First-principles data

gas-phase protolysis Pt(CH3O)(MeCp)(CH3)2 + CH3OH → Pt(CH3O)2(MeCp)(CH3) + CH4
functional: ωB97X-D3(BJ)
length of the new platinum–oxygen bond in the first reaction product: 1.99 Å
Mayer bond index for the Pt-O bond formed in the first product: 0.68
charge on Pt in the first product from Hirshfeld population analysis: 0.60 e
new H–C bond length in the second product: 1.10 Å
Mayer bond order of the second product's new hydrogen–carbon bond: 1.00

wurtzite Al0.67Sc0.33N(0001) capacitor with short-circuited Mo(110) electrodes, 8 cation planes thick, ordered alloy with zigzag chains of the rarer cation, bcc Mo strained to fit the film, abrupt single-domain model, with Al in place of all the outermost cations at its top interface, polarized toward the top interface
functional: LDA on r²SCAN+rVV10 geometries
remark: the same calculation in HSE06 missed its lab check
electron Schottky barrier height with polarization pointing away from the interface: 0.67 eV
E_C − E_F at the interface that the polarisation points towards: 1.03 eV
Schottky barrier for holes Φ_Bp (P away from the contact): 2.07 eV
Φ_p (P pointing toward the interface): 1.71 eV

GaP:In (F-43m, N_In = 7.7×10²⁰ cm⁻³, 3.12% of Ga sites), neutral dopants on a regular lattice, r2SCAN cell of the dopant-free crystal, SOC off
functional: HSE06 on r²SCAN geometries
remark: this method missed its lab check
calculated bandgap shift upon doping, measured between the host-like band edges: -0.014 eV

hexagonal TiSi2 (space group #180), C40-type, sheared along [01-10] on the (0001) plane, remaining stresses relaxed to zero
functional: PBEsol
true stress in shear at 1.4% strain: 1.32 GPa
true stress in shear at 3.5% strain: 3.27 GPa
true stress in shear at 7% strain: 6.35 GPa
true stress in shear at 10.5% strain: 8.98 GPa
true stress in shear at 14% strain: 10.8 GPa
true stress in shear at 17.5% strain: 12.1 GPa

α-cristobalite SiO2(101) surface with 4.9 single silanol groups/nm², reaction O-Si(OEt)3* + N2H4 → O-Si(OEt)2(NHNH2)* + EtOH (co-reactant's ligand exchange; following O-H* + Si(OEt)4 → O-Si(OEt)3* + EtOH; the grafted Si is bonded to one O of the surface), calculated in a cell of 1.63 square nanometers
functional: r²SCAN+rVV10
remark: charges from the smooth valence density
Bader partial charge q of the Si reaction center in the transition state: 3.19 e
Bader partial charge q of the N reaction center in the transition state: -1.12 e

amorphous form of In2O3, O atom (bonded to 3 In; 3.17 Å from the defect) at interstitial H (charge -1; as a hydroxyl; nearest metals In at 2.6 Å, In at 2.7 Å, In at 2.7 Å, In at 2.9 Å and In at 2.9 Å)
functional: HSE06 on r²SCAN geometries
remark: such values missed their lab check; a learned potential made the glass; metals trap two of the electrons, and in HSE06 such forms are almost never as stable as charge +1; includes a lasting rearrangement of the glass
¹⁷O C_Q: 4.49 MHz

the gas-phase protolysis Al(CH3CH(CH3)O)(CH3)(NH2) + NH3 → Al(CH3CH(CH3)O)(NH2)2 + CH4
functional: r²SCAN-D4//ωB97X-D3(BJ)
remark: the same calculation in ωB97M-V missed its lab check on activation energies
activation enthalpy at 298 K relative to the separated reactants on the singlet surface: 18.5 kJ mol⁻¹

hexagonal BeO (space group #186), B4 structure, tensile axis ∥ [10-10], uniaxial stress state
functional: r²SCAN
remark: on a coarse k-mesh that may miss the band edges
band-gap energy at the highest point of the r2SCAN stress–strain curve: 7.13 eV

GaN, v_{N}-S_{N} pair, total magnetization (μB): 0 for q = +2, 1 for q = +1
functional: HISS
remark: the pair isn't bound at some charges; such values missed their lab check
vertical emission energy for radiative electron capture at charge state +2: 0.37 eV
E_opt (vertical), electron photoionization to the conduction band from charge +1: 2.03 eV
E_em for hole capture at q = +1 (vertical, if radiative): 2.03 eV
vertical optical ionization energy, hole to the valence band, initial charge state +2: 3.69 eV

bare tetragonal SrTiO3(001), SrO-ended, ordered monolayer of the carboxylic acid C11H5F17O2 (R-COOH → RCOO* + H*, R = 1H,1H,2H,2H-perfluorodecyl, H* on a surface anion), Γ = 1.65 molecules nm⁻², 1/cell
functional: rev-vdW-DF2
remark: this kind of calculation missed its lab check; such tilts were far too large
off-normal tilt of the molecular chains: 69 degrees

3C-SiC, B_{C} center, total magnetization (μB): 1 for q = 0, 0 for q = -1
functional: HSE06
(−/0) CTL above the VBM: 0.67 eV
(−/0) CTL below the CBM: 1.56 eV
experimental value: SiC (3C, F-43m): defect level above the valence band 735 meV (for B, acceptor, cubic site, photoluminescence), defect level above the valence band 0.3 eV (for B, acceptor, shallow boron level)

AlN, Cl_{N} center, total magnetization (μB): 0 for q = 0, 1 for q = -1
functional: r²SCAN
ΔQ (0/-1): 1.43 amu^½ Å
maximum atomic displacement between charge states 0 and -1: 0.14 Å

a single Nb adatom on W(110), with half a layer of O in threefold hollows (2×1), including any reaction with the surface
functional: r²SCAN+rVV10
remark: this method missed its lab check; it reacts with the surface, and a lower structure may well be missing
E_b = E_slab + E_atom − E_slab+atom: 5.56 eV

cubic HfN (space group #225), vacancy-mediated migration of Mg, Hf-substitutional, in a pair with V_Hf, rich limits at Δμ_i = 0 or zero vacancy formation energy, whichever is reached first, without other compounds
functional: r²SCAN
remark: this method missed its lab check; diffusion in real samples may be far faster
activation energy for diffusion including vacancy formation in the hafnium-rich limit: 5.30 eV
activation energy for diffusion including vacancy formation in the nitrogen-rich limit: 4.42 eV

CpTa(CO)4 + HCOOH gas-phase protolysis to Ta(HCOO)(CO)4 + CpH
functional: ωB97X-D3(BJ)
Ta–C interatomic distance for the bond that reacts in the first reactant: 2.39 Å
Mayer bond order in reactant 1 of the Ta–C bond involved in the reaction: 1.89
Hirshfeld charge q_Ta in reactant 1: 0.17 e
d(H–O) of the reacting bond in the second reactant: 0.97 Å
Mayer bond order of the second reactant's reacting hydrogen–oxygen bond: 0.95

bare GaAs(110), Si atom (in SiH3; bonded to 3 H, and to As of the surface) of the adsorbed product of the step SiH3(NiPr2) → SiH3* + NiPr2*, coverage 0.74 per nm²
functional: r²SCAN ΔSCF on r²SCAN+rVV10 geometries
remark: not checked against measurements; the product may have lower forms
ΔE_B(Si 2p3/2) relative to gaseous SiH3(NiPr2) (reference Si bound to 3 H and N): -0.96 eV
initial-state contribution to the Si 2p3/2 core-level shift relative to Si bonded to 3 H and N in gaseous SiH3(NiPr2): 1.29 eV
ΔBE_final(Si 2p3/2) vs. gas-phase SiH3(NiPr2), Si with 3 H and N neighbours: -2.25 eV